Q: What does GGA-PBEsol give for Mn diffusion along the Σ9 (114)[1-10] symmetric tilt grain boundary in fcc Cu (remark: the same calculation in r2SCAN missed its lab check)?
A: The diffusion barrier of the Mn_CuV_Cu pair along [1-10] is 0.81 eV and the diffusion barrier of the Mn_CuV_Cu pair along [22-1] is 0.95 eV.